Formula; Case; Functional; Remark; Result
amorphous SiBCN with 8% H and one added Ru atom; charge state +1, averaged over the lowest-energy site in each cell; r²SCAN; "the glass is a bond-switching model; the guest binds to a flaw of the glass in some cells; charge or spin leaves the guest in some cells"; Bader charge of Ru 0.30 e
hydroxylated alpha-phase Al₂O₃ (0001) with 15.3 × 10¹⁴ bridging OH groups per cm²; "Ru atom (in a molecule with no bond to the surface; bonded to 7 C) of intact adsorbed tricarbonyl(2,3-dimethylbutadiene)ruthenium, coverage = 0.73/nm2"; r2SCAN on r2SCAN+rVV10 geometries; -; "Bader charge of Ru (ground state) 0.75 e; Bader charge of Ru (with the core hole, counting its charge) 0.38 e; adsorbate's gain of Bader electrons with the core hole (which overstates the charge transfer) 0.06"
bare Si0.5Ge0.5(100), with buckled dimers (p(2×2)); "Ru atom (in O3Ru; bonded to 3 O, and to Si and 2 Ge of the surface) of reacted RuO4 (split into ORu (on Ge and Si), 2 × O (on Ge and Si) and O (on Si)), coverage 0.82 per nm²"; r2SCAN on r2SCAN+rVV10 geometries; "one random arrangement of the alloy; other products may be lower"; "Bader charge of Ru (ground state) 0.16 e; Bader charge of Ru (with the core hole, counting its charge) -0.07 e; adsorbate's gain of Bader electrons with the core hole (which overstates the charge transfer) 1.08"
Ru(0001) with 1 ML of H in fcc sites; "surface Ru atom (bonded to H and 12 Ru; 2.1 Å below the adsorbate-free surface's top heavy atom; one of 3 alike) beside intact adsorbed SiH3(NEt2), coverage = 0.99/nm2"; r2SCAN on r2SCAN+rVV10 geometries; -; "Bader charge of Ru (ground state) 0.04 e; Bader charge of Ru (with the core hole, counting its charge) -0.26 e"